Calculated properties

Task: estimate the r²SCAN result for La₂MnVS₆ (P2₁/c, no. 14).
Answer: d ln M/d ln V 0.31 and bulk modulus under hydrostatic loading 78.0 GPa

Task: estimate the r2SCAN+U result for MnTaWO6 (P42nm).
Answer: d ln M/d ln V 0.17 and bulk modulus under hydrostatic loading 196 GPa